Computed values

Mo(C6H6)2 on Mo/N-terminated β-Mo2N(001) was studied in detailed balance with unit sticking on rev-vdW-DF2 (remark: this method missed its lab check on binding energies), where its log10 k_des (s⁻¹) at 200 °C equals -1.3, its log10 k_des (s⁻¹) at 300 °C equals 1.9 and its log10 k_des (s⁻¹) at 400 °C equals 4.2.

HI adsorbed on the Al/Ir termination of IrAl(110) was studied in detailed balance with unit sticking on optB88-vdW//rev-vdW-DF2 (remark: the same calculation in rev-vdW-DF2 missed its lab check on binding energies), where its log10 k_des (s⁻¹) at 200 °C equals 9.1, its log10 k_des (s⁻¹) at 300 °C equals 10.0 and its log10 k_des (s⁻¹) at 400 °C equals 10.7.